Computed values

We ran r2SCAN+rVV10 on a Si atom (in SiH2; bonded to 2 H, and to 2 O of the surface) of reacted SiH2 (turned into H3OSi (with OH from the slab, on O)) on a-HfO2 with OH coverage of 6.7 nm⁻² (adsorbate coverage of 0.84 per nm²) (remark: one small patch, and a learned potential made the glass; other products may be lower) and found that its shortest Si–H bond length is 1.47 Å, its longest Si–H bond length is 1.49 Å, its minimum Si–O bond distance to the substrate is 1.63 Å, its longest Si–O bond length to the surface is 1.66 Å and its height above the topmost non-hydrogen atom of the adsorbate-free surface is -0.3 Å.

When a Si atom (in a molecule with no bond to the surface; bonded to 2 H and 2 N) of intact adsorbed SiH2(NMe2)2 on (101) surface of α-cristobalite SiO2 with a single-silanol density of 4.9 nm⁻² (adsorbate coverage of 0.61 per nm²) is calculated with r2SCAN+rVV10, the shortest Si–H bond length is 1.47 Å, the longest Si–H bond length is 1.48 Å, the length of the Si–N bond is 1.74 Å and the height above the topmost non-hydrogen atom of the adsorbate-free surface is 1.3 Å.